{"compound": "SnHfO₄", "space_group": "Pmn2₁, orthorhombic", "method": "MACE-MPA-0+D3(BJ) (machine-learned potential)", "E_f [eV atom⁻¹]": -2.8}
{"compound": "CdZn5S4Se2", "space_group": "Cm", "method": "PBEsol", "E_f [eV atom⁻¹]": -0.7}
{"compound": "ZrHf₇C₈", "space_group": "C2/m, monoclinic", "method": "PET-OMat-S (machine-learned potential)", "E_f [eV atom⁻¹]": -1.0}
{"compound": "AlGa₂Sb₃", "space_group": "Imm2, orthorhombic", "method": "PBE+D3(BJ)", "remark": "doubtful: it includes the strain energy of another functional's geometry", "E_f [eV atom⁻¹]": -0.1}